Computed values

zincblende Ge₀.₅Si₀.₅ [F4̄3m], lanthanum replacing germanium (La_Ge), chemically ordered cell, net defect charge -1, La relaxes to a quasi-interstitial position next to its vacated site
functional: HSE06 (partly with r2SCAN force constants) + T-matrix
remark: not checked against measurements; from a small supercell, whose images affect the defect strongly; the real, disordered material conducts heat much less well; rough, as an atom is too loosely held to be harmonic
lowest resonant phonon-scattering frequency (sharp or broad, from the scattering phase shifts): 0.94 THz

C [Fd-3m], Ag on C's site, neutral, 3 unpaired electrons
functional: HSE06 (partly with r2SCAN force constants) + T-matrix
remark: not checked against measurements; leaves out scattering by the defect's spin or reorientation; from a small supercell, whose images affect the defect strongly
lowest resonant phonon-scattering frequency (sharp or broad, from the scattering phase shifts): 5.3 THz

indium gallium zinc oxide [R3m], vanadium replacing gallium, ordered approximant, net defect charge +2 e
functional: r2SCAN + T-matrix
remark: not checked against measurements; the defect's scattering is probably a little low; a charged defect's resonance can depend on the cell's size; the real, disordered material conducts heat much less well
lowest resonant phonon-scattering frequency (sharp or broad, from the scattering phase shifts): 5.0 THz

4H-SiC [P63mc], Mg on C's site, 4H polytype, quasi-cubic (k) C site, charge +4, Mg relaxed off the site, like an interstitial beside a vacancy
functional: HSE06 (partly with r2SCAN force constants) + T-matrix
remark: not checked against measurements; the defect's scattering is probably a little low; a charged defect's resonance can depend on the cell's size; from a small supercell, whose images affect the defect strongly; rough, as an atom is too loosely held to be harmonic
lowest resonant phonon-scattering frequency (sharp or broad, from the scattering phase shifts): 1.0 THz

rutile SnO2 [P42/mnm], P on O's site, charge +5, P relaxed off the site, like an interstitial beside a vacancy
functional: r2SCAN + T-matrix
remark: not checked against measurements; the defect's scattering is probably a little low; a charged defect's resonance can depend on the cell's size; its structure depends on the supercell's size
lowest resonant phonon-scattering frequency (sharp or broad, from the scattering phase shifts): 2.0 THz

α-aluminum oxide, carbon replacing oxygen (C_O), charge state +4, C relaxed off-center, resembling an interstitial–vacancy pair
functional: HSE06 (partly with r2SCAN force constants) + T-matrix
remark: not checked against measurements; the defect's scattering is probably a little low; a charged defect's resonance can depend on the cell's size
lowest resonant phonon-scattering frequency (sharp or broad, from the scattering phase shifts): 4.9 THz

beta-gallium(III) oxide [C2/m], carbon replacing oxygen (C_O), 3-fold O site with 2 tetrahedral Ga neighbors, q = +4, C relaxes off-site into a C_i–V_O-like configuration
functional: r2SCAN + T-matrix
remark: not checked against measurements; the defect's scattering is probably a little low; a charged defect's resonance can depend on the cell's size; rough, as a distortion around the defect is nearly unstable
lowest resonant phonon-scattering frequency (sharp or broad, from the scattering phase shifts): 2.0 THz

monoclinic hafnia, zirconium replacing hafnium (Zr_Hf), charge state q = 0
functional: PBEsol (partly with r2SCAN force constants) + T-matrix
remark: not checked against measurements; the host's anharmonic force constants fit less well than usual
lowest resonant phonon-scattering frequency (sharp or broad, from the scattering phase shifts): 6.3 THz

gallium(III) nitride, interstitial hydrogen (Hᵢ), q = +1
functional: r2SCAN + T-matrix
remark: not checked against measurements; the defect's scattering is probably a little low; a charged defect's resonance can depend on the cell's size; rough, as an atom is too loosely held to be harmonic
lowest resonant phonon-scattering frequency (sharp or broad, from the scattering phase shifts): 2.8 THz

aluminum nitride, antimony replacing aluminum (Sb_Al), q = +2
functional: r2SCAN + T-matrix
remark: not checked against measurements; the defect's scattering is probably a little low; a charged defect's resonance can depend on the cell's size
lowest resonant phonon-scattering frequency (sharp or broad, from the scattering phase shifts): 4.3 THz

c-indium(III) oxide, lithium replacing indium (Li_In), C2-symmetric In site, q = +1, 1 unpaired electron(s)
functional: PBEsol (partly with r2SCAN force constants) + T-matrix
remark: not checked against measurements; the defect's scattering is probably a little low; a charged defect's resonance can depend on the cell's size; leaves out scattering by the defect's spin or reorientation
lowest resonant phonon-scattering frequency (sharp or broad, from the scattering phase shifts): 2.1 THz

boron nitride [F4̄3m], N vacancy, q = +3
functional: r2SCAN + T-matrix
remark: not checked against measurements; the defect's scattering is probably a little low; a charged defect's resonance can depend on the cell's size; a lower structure may have been missed; this charge state may not be the stable one
lowest resonant phonon-scattering frequency (sharp or broad, from the scattering phase shifts): 19 THz

gallium(III) arsenide, lanthanum replacing gallium (La_Ga), neutral, La relaxed off-center
functional: PBEsol (partly with r2SCAN force constants) + T-matrix
remark: not checked against measurements; from a small supercell, whose images affect the defect strongly
lowest resonant phonon-scattering frequency (sharp or broad, from the scattering phase shifts): 1.4 THz